Relaxed structures from a DFT study of NH3 adsorbed on Ru(0001) precovered with 13.8 O per nm²

They can include metastable forms and reference structures, such as a clean host or a free molecule. Learned potentials proposed many of the starting structures, and made any amorphous part.

A slab (H3NO14Ru64), relaxed in rev-vdW-DF2 with the first 32 atoms held:
82
Lattice="10.8425 0 0 -5.4212 9.3898 0 0 0 22.5" pbc="T T F"
Ru 0 1.565 6
Ru 2.711 1.565 6
Ru 5.421 1.565 6
Ru 8.132 1.565 6
Ru -1.355 3.912 6
Ru 1.355 3.912 6
Ru 4.066 3.912 6
Ru 6.777 3.912 6
Ru -2.711 6.26 6
Ru 0 6.26 6
Ru 2.711 6.26 6
Ru 5.421 6.26 6
Ru -4.066 8.607 6
Ru -1.355 8.607 6
Ru 1.355 8.607 6
Ru 4.066 8.607 6
Ru 1.355 0.783 8.138
Ru 4.066 0.783 8.138
Ru 6.777 0.783 8.138
Ru 9.487 0.783 8.138
Ru 0 3.13 8.138
Ru 2.711 3.13 8.138
Ru 5.421 3.13 8.138
Ru 8.132 3.13 8.138
Ru -1.355 5.477 8.138
Ru 1.355 5.477 8.138
Ru 4.066 5.477 8.138
Ru 6.777 5.477 8.138
Ru -2.711 7.825 8.138
Ru 0 7.825 8.138
Ru 2.711 7.825 8.138
Ru 5.421 7.825 8.138
Ru 2.706 1.58 10.249
Ru 2.717 6.254 10.25
Ru 5.406 6.256 10.249
Ru -4.074 8.612 10.222
Ru -0.022 1.563 10.301
Ru 5.415 1.569 10.262
Ru 8.121 1.571 10.265
Ru -1.37 3.915 10.257
Ru 1.364 3.91 10.25
Ru 4.055 3.919 10.27
Ru 6.769 3.916 10.262
Ru -2.709 6.263 10.268
Ru -0.005 6.263 10.275
Ru -1.358 8.604 10.268
Ru 1.345 8.619 10.257
Ru 4.056 8.628 10.302
Ru 1.318 0.775 12.372
Ru 6.765 0.762 12.442
Ru 0.01 3.101 12.404
Ru 8.144 3.15 12.442
Ru 2.741 7.83 12.404
Ru 5.409 7.861 12.372
Ru 4.054 0.782 12.48
Ru 2.677 3.114 12.469
Ru 5.419 3.131 12.483
Ru -1.348 5.465 12.491
Ru 1.371 5.468 12.495
Ru 4.063 5.515 12.47
Ru 6.771 5.488 12.481
Ru -2.701 7.819 12.486
Ru 0.014 7.824 12.491
Ru 9.582 0.728 12.558
O 8.135 1.563 13.602
O 2.618 1.54 13.665
O 5.427 1.561 13.684
O -1.314 3.835 13.675
O 1.315 3.846 13.696
O 4.044 3.925 13.669
O 6.782 3.909 13.684
O -2.715 6.253 13.698
O 0.012 6.253 13.691
O 2.748 6.328 13.696
O 5.396 6.353 13.666
O -4.128 8.643 13.656
O -1.351 8.615 13.697
O 1.444 8.61 13.675
N 10.017 0.474 14.713
H -5.377 9.358 14.926
H -0.79 1.41 15.13
H 3.798 9.367 15.125

A slab (H3NO14Ru64), relaxed in rev-vdW-DF2 with the first 32 atoms held:
82
Lattice="10.8425 0 0 -5.4212 9.3898 0 0 0 22.5" pbc="T T F"
Ru 0 1.565 6
Ru 2.711 1.565 6
Ru 5.421 1.565 6
Ru 8.132 1.565 6
Ru -1.355 3.912 6
Ru 1.355 3.912 6
Ru 4.066 3.912 6
Ru 6.777 3.912 6
Ru -2.711 6.26 6
Ru 0 6.26 6
Ru 2.711 6.26 6
Ru 5.421 6.26 6
Ru -4.066 8.607 6
Ru -1.355 8.607 6
Ru 1.355 8.607 6
Ru 4.066 8.607 6
Ru 1.355 0.783 8.138
Ru 4.066 0.783 8.138
Ru 6.777 0.783 8.138
Ru 9.487 0.783 8.138
Ru 0 3.13 8.138
Ru 2.711 3.13 8.138
Ru 5.421 3.13 8.138
Ru 8.132 3.13 8.138
Ru -1.355 5.477 8.138
Ru 1.355 5.477 8.138
Ru 4.066 5.477 8.138
Ru 6.777 5.477 8.138
Ru -2.711 7.825 8.138
Ru 0 7.825 8.138
Ru 2.711 7.825 8.138
Ru 5.421 7.825 8.138
Ru 2.712 1.593 10.245
Ru 1.352 3.91 10.249
Ru 4.053 3.906 10.249
Ru -0.016 6.272 10.248
Ru -4.082 8.593 10.245
Ru 4.076 8.593 10.228
Ru -0.008 1.606 10.316
Ru 5.417 1.568 10.264
Ru 8.116 1.587 10.253
Ru -1.35 3.922 10.268
Ru 6.776 3.916 10.274
Ru -2.717 6.265 10.265
Ru 2.703 6.268 10.295
Ru 5.417 6.279 10.252
Ru -1.356 8.613 10.274
Ru 1.344 8.616 10.257
Ru 1.345 0.77 12.348
Ru 9.479 0.766 12.37
Ru 1.375 5.502 12.401
Ru 4.03 5.5 12.397
Ru 2.712 7.784 12.426
Ru 4.065 0.786 12.485
Ru 6.776 0.778 12.504
Ru 5.414 3.126 12.484
Ru 8.158 3.116 12.469
Ru 2.682 3.157 12.462
Ru -1.357 5.496 12.497
Ru 6.765 5.49 12.487
Ru -2.73 7.83 12.488
Ru 0.027 7.811 12.464
Ru 5.386 7.85 12.46
Ru 0.015 2.981 12.718
O 8.202 1.549 13.683
O 2.636 1.567 13.654
O 5.409 1.566 13.713
O 6.782 3.906 13.667
O -1.385 3.955 13.712
O 1.427 4.042 13.71
O 4.03 3.974 13.659
O -2.726 6.276 13.709
O 0.068 6.257 13.677
O 5.337 6.277 13.665
O 1.397 8.546 13.685
O -1.345 8.598 13.673
O 4.04 8.625 13.669
O -4.122 8.681 13.675
N 0.022 2.112 14.761
H 0.527 1.23 14.903
H -0.951 2.003 15.07
H 0.481 2.849 15.31

A slab (H3NO14Ru64), relaxed in rev-vdW-DF2 with the first 32 atoms held:
82
Lattice="10.8425 0 0 -5.4212 9.3898 0 0 0 22.5" pbc="T T F"
Ru 0 1.565 6
Ru 2.711 1.565 6
Ru 5.421 1.565 6
Ru 8.132 1.565 6
Ru -1.355 3.912 6
Ru 1.355 3.912 6
Ru 4.066 3.912 6
Ru 6.777 3.912 6
Ru -2.711 6.26 6
Ru 0 6.26 6
Ru 2.711 6.26 6
Ru 5.421 6.26 6
Ru -4.066 8.607 6
Ru -1.355 8.607 6
Ru 1.355 8.607 6
Ru 4.066 8.607 6
Ru 1.355 0.783 8.138
Ru 4.066 0.783 8.138
Ru 6.777 0.783 8.138
Ru 9.487 0.783 8.138
Ru 0 3.13 8.138
Ru 2.711 3.13 8.138
Ru 5.421 3.13 8.138
Ru 8.132 3.13 8.138
Ru -1.355 5.477 8.138
Ru 1.355 5.477 8.138
Ru 4.066 5.477 8.138
Ru 6.777 5.477 8.138
Ru -2.711 7.825 8.138
Ru 0 7.825 8.138
Ru 2.711 7.825 8.138
Ru 5.421 7.825 8.138
Ru 2.734 1.586 10.248
Ru -2.732 6.245 10.25
Ru -0.003 1.565 10.255
Ru 5.417 1.556 10.271
Ru 8.107 1.572 10.26
Ru -1.392 3.909 10.254
Ru 1.378 3.911 10.253
Ru 4.046 3.922 10.271
Ru 6.785 3.917 10.275
Ru 5.406 6.245 10.26
Ru -0.006 6.26 10.265
Ru 2.705 6.271 10.277
Ru -4.075 8.614 10.253
Ru -1.352 8.628 10.252
Ru 1.357 8.604 10.275
Ru 4.041 8.593 10.278
Ru 1.271 0.735 12.386
Ru 9.596 0.745 12.393
Ru -0.015 3.117 12.376
Ru -2.733 7.82 12.376
Ru 5.444 7.95 12.395
Ru 4.026 0.764 12.469
Ru 6.785 0.776 12.476
Ru 2.677 3.107 12.472
Ru 5.413 3.133 12.475
Ru 8.151 3.11 12.476
Ru -1.381 5.465 12.483
Ru 1.327 5.455 12.466
Ru 4.061 5.49 12.477
Ru 6.768 5.511 12.472
Ru -0.033 7.812 12.468
Ru 2.791 7.873 12.724
O 2.595 1.498 13.644
O 5.417 6.4 13.647
O 8.246 1.495 13.652
O 5.404 1.563 13.672
O -1.323 3.841 13.68
O 1.294 3.841 13.662
O 4.052 3.904 13.679
O 6.782 3.921 13.676
O -0.019 6.249 13.676
O 2.672 6.158 13.706
O -2.757 6.324 13.681
O -1.449 8.59 13.661
O 1.247 8.631 13.706
O 0.057 0.04 13.804
N 3.439 8.246 14.813
H 4.328 7.788 15.04
H 3.496 9.245 15.038
H 2.682 7.814 15.349

A slab (H3NO14Ru64), relaxed in rev-vdW-DF2 with the first 32 atoms held:
82
Lattice="10.8425 0 0 -5.4212 9.3898 0 0 0 22.5" pbc="T T F"
Ru 0 1.565 6
Ru 2.711 1.565 6
Ru 5.421 1.565 6
Ru 8.132 1.565 6
Ru -1.355 3.912 6
Ru 1.355 3.912 6
Ru 4.066 3.912 6
Ru 6.777 3.912 6
Ru -2.711 6.26 6
Ru 0 6.26 6
Ru 2.711 6.26 6
Ru 5.421 6.26 6
Ru -4.066 8.607 6
Ru -1.355 8.607 6
Ru 1.355 8.607 6
Ru 4.066 8.607 6
Ru 1.355 0.783 8.138
Ru 4.066 0.783 8.138
Ru 6.777 0.783 8.138
Ru 9.487 0.783 8.138
Ru 0 3.13 8.138
Ru 2.711 3.13 8.138
Ru 5.421 3.13 8.138
Ru 8.132 3.13 8.138
Ru -1.355 5.477 8.138
Ru 1.355 5.477 8.138
Ru 4.066 5.477 8.138
Ru 6.777 5.477 8.138
Ru -2.711 7.825 8.138
Ru 0 7.825 8.138
Ru 2.711 7.825 8.138
Ru 5.421 7.825 8.138
Ru -0.004 1.565 10.264
Ru 2.729 1.585 10.251
Ru 5.42 1.555 10.276
Ru 8.106 1.579 10.257
Ru -1.386 3.911 10.258
Ru 1.376 3.909 10.255
Ru 4.046 3.923 10.276
Ru 6.785 3.918 10.277
Ru -2.726 6.247 10.255
Ru 5.412 6.24 10.256
Ru -0.008 6.26 10.279
Ru 2.721 6.256 10.264
Ru -4.074 8.612 10.262
Ru -1.356 8.627 10.254
Ru 1.353 8.626 10.265
Ru 4.06 8.608 10.273
Ru 1.259 0.728 12.407
Ru 9.583 0.729 12.422
Ru -0.007 3.126 12.393
Ru -2.72 7.823 12.392
Ru 2.719 7.832 12.442
Ru 5.422 7.946 12.418
Ru 4.028 0.764 12.475
Ru 6.803 0.768 12.48
Ru 2.677 3.11 12.478
Ru 5.413 3.133 12.479
Ru 8.155 3.109 12.479
Ru -1.375 5.469 12.485
Ru 1.357 5.464 12.473
Ru 4.065 5.513 12.48
Ru 6.769 5.516 12.475
Ru -0.013 7.835 12.475
O 2.596 1.5 13.65
O 8.239 1.5 13.66
O 5.414 1.554 13.675
O -1.32 3.849 13.683
O 1.307 3.852 13.678
O 4.05 3.918 13.68
O 6.781 3.921 13.675
O -2.749 6.324 13.684
O -0.004 6.258 13.669
O 2.717 6.289 13.682
O 5.417 6.394 13.654
O -1.432 8.598 13.678
O 1.381 8.602 13.681
O 0.025 0.018 13.816
N 3.549 8.31 15.515
H 4.375 7.803 15.837
H 2.715 7.864 15.897
H 3.6 9.271 15.856
